Simulation summary

Crystal; Space group; Case; Theory; Theoretical energy gap [eV]; measured
AgCuAl4(11-20) slab; P3m1; thickness t = 4.2 Å; HSE06; 0.0; -
Au3Ag4(010) slab; Immm; thickness t = 4.1 Å; HSE06; 0.0; -
Y6Cu6InGe2; C2/m; -; PBEsol; 0.0; -
Sc2In3N5(11-20) slab; R3m; thickness t = 3.5 Å; optPBE-vdW; 1.2; -
BaMgCu; P4/nmm; (100) surface, 6.5 Å film; LDA; 0.0; -
Zn3S2Se(110) slab; Cmc2_1; thickness t = 3.8 Å; vdW-DF2; 2.7; -
Ag3In; P6_3/mmc; -; r²SCAN+D3(BJ)+SOC; 0.0; -
neptunyl difluoride; R-3m; two-dimensional crystal, 2-layer; HSE06; 3.6; -
YGa3Al2; P-3m1; -; HSE12; 0.0; -
BaIrCu(100) slab; C2/m; thickness t = 15.9 Å; rVV10; 0.0; -
As2SSe2; R-3m; two-dimensional crystal, 2-layer; HSE06+D3; 1.1; "bulk As2SSe2 (amorphous): optical gap = 1.62 eV (298 K, glass; edge at 15% transmission, 0.178 cm thick (absorption about 8 cm-1), optical transmission)"
NbW3Mo2(110) slab; Imma; thickness t = 4.0 Å; HISS; 0.0; -